First-principles data

r2SCAN predicts that Sc3ZrAu2 (space group P4/mmm) has a volume of 20.9 Å³ per atom.
revTPSS gives CsMg2Pb2As3 (space group Pmmm) (remark: doubtful: it includes the strain energy of another functional's geometry) an energy of formation of -0.28 eV per atom.
MACE-MPA-0 (machine-learned potential) predicts that Cs4Pd2Te3Se (space group Cmc21) (Cm order with 50% unlike pairs) has a bulk modulus of 20 GPa.
r²SCAN-L predicts that CaYZn2Ga2 (space group P-3m1) (-1% biaxial strain in the (0001) plane) has a density of states within about 0.2 eV of the Fermi level of 0.411 states/eV per atom.